formula & symmetry & system & method & density of states N(E) averaged over approximately E$_{F}$ ± 0.4 eV [states/eV per atom] & spin polarization near the Fermi level [%] & highest spin moment of any atom [μ_B] \\
\hline
Zn$_{2}$VSe$_{2}$S$_{2}$ & C2 & superlattice period 1 + 1 & optPBE-vdW & 0.311 & 94.51 & 1.045 \\